H segregated at the Σ5 (210)[001] symmetric tilt grain boundary in fcc Cu, most stable site, one solute atom per 0.86 nm²
functional: DFT-r2SCAN
r_min(H–Cu) measured from the solute: 1.81 Å
net atomic charge of the H solute (Bader): -0.29 e
Voronoi volume of the H solute: 7.1 Å³